According to LAK, the Cr-Ru compound CrRu₃ (space group P6₃/mmc) has a theoretical energy band gap of 0.0 eV.